Computed values

| Compound | Symmetry | Case | Method | Spin population summed over all Na atoms [electrons] | Spin population summed over all O atoms [electrons] | Spin population summed over all Zn atoms [electrons] |
|---|---|---|---|---|---|---|
| wurtzite ZnO | P6_3mc | Zn-site Na neighboring Zn-site Na, charge -1, spin 1/2, about Cs symmetry | HSE06 | 0.01 | 0.98 | 0.01 |